Simulation summary

| Crystal | Symmetry | Case | Functional | Quadrupole coupling eQVzz/h of ¹¹⁵In [MHz] | Net spin on the atom (in its Voronoi cell) [electrons] |
|---|---|---|---|---|---|
| bixbyite indium sesquioxide | Ia-3 | Mg_In–v_In center, charge 0, spin 1, on the In site with 6 O at a mean 2.18 Å and the In site with 6 O at a mean 2.19 Å, about C1 symmetry, nucleus: In with 5 O at 2.08 to 2.18 Å, 3.62 Å from the atom with the most spin | DD-PBE0 on HSE06 geometries | 347 | 0.002 |
| IGZO (InGaZnO4) | P2/m | Sn_In–v_In center, Ga and Zn ordered in rows, charge -1, spin 1/2, on the In site with 6 O at a mean 2.19 Å and the In site with 6 O at a mean 2.19 Å, about C1 symmetry, nucleus: In with 6 O at 2.09 to 2.27 Å, 2.23 Å from the atom with the most spin | PBEsol on HSE06 geometries | 135 | -0.004 |